Computed values

DD-RSH-CAM predicts that B replacing N (site 2 of 2) in silver tricyanomethanide (AgC₄N₃) [No. 46] (doped with 5.56% boron) (remark: doubtful) has a calculated largest energy gap near the Fermi level of 3.386 eV.

HSE06 predicts that Se substituting for Sb in K2AuSb [Cmcm] (1 in 8) has a calculated largest energy gap near the Fermi level of 1.013 eV and a calculated energy gap between occupied and unoccupied states of 0.000 eV.

HSE12s gives the neutral Mg vacancy in RbMgBO₃ [No. 198] (24-atom supercell) a calculated largest energy gap near the Fermi level of 4.641 eV, a calculated energy gap between occupied and unoccupied states of 0.123 eV, a total magnetic moment per cell of 2 μB and a maximum site-projected spin moment of 0.440 μB.

DD-RSH-CAM gives Ge replacing P in H₆PNO₄ [No. 122] (1/4 substitution) (remark: doubtful: the run may have ended in a false, metastable or unconverged electronic or spin state) a calculated largest energy gap near the Fermi level of 6.492 eV and a calculated energy gap between occupied and unoccupied states of 0.000 eV. Experimentally, undoped H6PNO4 (I-42d) has an optical gap of 6.8 eV (approximate one-photon absorption edge).

HSE06 gives a neutral Pb vacancy (site 2 of 2) in Pb4CdS5 [Immm] (30-atom cell) a calculated largest energy gap near the Fermi level of 1.315 eV and a calculated energy gap between occupied and unoccupied states of 0.000 eV.

HSE06 gives a neutral Ar interstitial in CdIn4Sb4Se [Cm] (30-atom cell) a calculated largest energy gap near the Fermi level of 0.399 eV and a calculated energy gap between occupied and unoccupied states of 0.399 eV.

HSE06 gives Si replacing S in Ag₄TeO₄S [No. 198] (1/4 substitution) a calculated largest energy gap near the Fermi level of 1.249 eV and a calculated energy gap between occupied and unoccupied states of 0.000 eV.

HSE06 predicts that Si substituting for As (site 1 of 2) in InGa5P3As3 [Pmm2] (1 in 6) has a calculated largest energy gap near the Fermi level of 1.181 eV and a calculated energy gap between occupied and unoccupied states of 0.000 eV.

r2SCAN predicts that Ir replacing Zn in zincblende zinc telluride (1/16 substitution) has a calculated largest energy gap near the Fermi level of 0.505 eV and a calculated energy gap between occupied and unoccupied states of 0.505 eV. As measured, undoped ZnTe (zinc blende, F-43m) has a band gap of 2.25 eV.

r2SCAN gives Ga substituting for Sn in stannite Cu2CdSnS4 [I-42m] (1 in 4) a calculated largest energy gap near the Fermi level of 0.513 eV and a calculated energy gap between occupied and unoccupied states of 0.000 eV. In experiments on undoped Cu2CdSnS4 (stannite, I-42m), the band gap is 1.29 eV (direct).

WC predicts that the neutral Pt vacancy in a sheet of PtTeCl₂ (32-atom supercell) has a calculated largest energy gap near the Fermi level of 0.814 eV and a calculated energy gap between occupied and unoccupied states of 0.814 eV.

DD-r²SCANH gives Te replacing Ge in half-Heusler TiPtGe (doped with 12.5% tellurium) (remark: doubtful: the moment doesn't fit the electron count, so bands are partly filled on this k-mesh) a calculated largest energy gap near the Fermi level of 1.122 eV, a calculated energy gap between occupied and unoccupied states of 0.000 eV, a total magnetic moment per cell of 0.501 μB and a maximum site-projected spin moment of 0.076 μB.

HSE06 gives Se replacing Te (3-fold site) in SnSb₂Te₄ [No. 166] (1/16 substitution) a calculated largest energy gap near the Fermi level of 0.565 eV and a calculated energy gap between occupied and unoccupied states of 0.565 eV.

TPSSh predicts that Se replacing Te (next to 4 Cd) in MgCd₅S₄Te₂ [No. 156] (1/8 substitution) has a calculated largest energy gap near the Fermi level of 0.921 eV and a calculated energy gap between occupied and unoccupied states of 0.921 eV.

HSE06 gives Cd3Zn6Se3AsTe5 [Cm] (far pair) a calculated largest energy gap near the Fermi level of 1.274 eV and a calculated energy gap between occupied and unoccupied states of 0.000 eV.

HSE06 predicts that the neutral As vacancy (site 3 of 5) in GaAl₆P₂As₅ [No. 160] (42-atom supercell) (remark: doubtful) has a calculated largest energy gap near the Fermi level of 0.549 eV, a total magnetic moment per cell of 0.500 μB and a maximum site-projected spin moment of 0.035 μB.

HSE06 predicts that Cd₂Hg₂Zn₃Te₇ [No. 8] has a calculated largest energy gap near the Fermi level of 0.986 eV and a calculated energy gap between occupied and unoccupied states of 0.986 eV.

HSE06 predicts that Ga₅AlN₆ [No. 6] has a calculated largest energy gap near the Fermi level of 3.392 eV and a calculated energy gap between occupied and unoccupied states of 3.392 eV.

r²SCAN+SOC gives P replacing S (site 2 of 6) in Cd₂HgS₃ [No. 8] (1/18 substitution) a calculated largest energy gap near the Fermi level of 0.851 eV and a calculated energy gap between occupied and unoccupied states of 0.000 eV.

r2SCAN predicts that the neutral Cs vacancy in CsBiSTe [No. 160] (28-atom supercell) has a calculated largest energy gap near the Fermi level of 1.603 eV and a calculated energy gap between occupied and unoccupied states of 0.000 eV.

HSE06 predicts that ordered AgAlSe₁.₅Te₀.₅ [No. 5] has a calculated largest energy gap near the Fermi level of 2.194 eV and a calculated energy gap between occupied and unoccupied states of 2.194 eV.

DD-RSH-CAM gives Hf₃S₅Te [No. 157] a calculated largest energy gap near the Fermi level of 1.562 eV and a calculated energy gap between occupied and unoccupied states of 1.562 eV.

r2SCAN predicts that P replacing Te (next to 5 La and 1 Te) in La₃NTe₃ [No. 12] (doped with 5.56% phosphorus) has a calculated largest energy gap near the Fermi level of 0.779 eV and a calculated energy gap between occupied and unoccupied states of 0.779 eV.

r2SCAN gives a neutral Sc vacancy (site 2 of 2) in Sc2InGaO6 [R3] (40-atom cell) a calculated largest energy gap near the Fermi level of 2.984 eV and a calculated energy gap between occupied and unoccupied states of 0.361 eV.

evGW@r²SCAN predicts that alpha-lithium oxide has a calculated largest energy gap near the Fermi level of 8.269 eV and a calculated energy gap between occupied and unoccupied states of 8.269 eV. In experiments on Li2O (Fm-3m), the band gap is 8.0 eV (single crystal).

rev-vdW-DF2 predicts that Si replacing In in ordered YSc₁.₅In₀.₅N₃ [No. 47] (1/4 substitution) has a calculated largest energy gap near the Fermi level of 0.572 eV and a calculated energy gap between occupied and unoccupied states of 0.000 eV.

LDA predicts that ordered Mg₀.₁₂₅Cd₀.₁₂₅Zn₀.₇₅O [No. 6] has a calculated largest energy gap near the Fermi level of 0.642 eV and a calculated energy gap between occupied and unoccupied states of 0.642 eV.

PBEsol gives In replacing Ga in GaAl₂As₂Sb [No. 44] (1/9 substitution) a calculated largest energy gap near the Fermi level of 0.926 eV and a calculated energy gap between occupied and unoccupied states of 0.926 eV.

DD-r²SCANH predicts that Cs₂KRhCl₆ [No. 225] has a calculated largest energy gap near the Fermi level of 5.395 eV and a calculated energy gap between occupied and unoccupied states of 5.395 eV.

revPBE0 predicts that ordered In₀.₇₅Ga₀.₂₅Te₀.₅Se₀.₅ [No. 156] has a calculated largest energy gap near the Fermi level of 1.217 eV and a calculated energy gap between occupied and unoccupied states of 1.217 eV.

r2SCAN predicts that Sn replacing Sb (site 2 of 2) in B₅P₂AsSb₂ [No. 160] (1/6 substitution) (remark: doubtful) has a calculated largest energy gap near the Fermi level of 0.227 eV.

PBEsol+U gives P replacing Se in BeZnSeTe [No. 160] (1/7 substitution) a calculated largest energy gap near the Fermi level of 1.625 eV.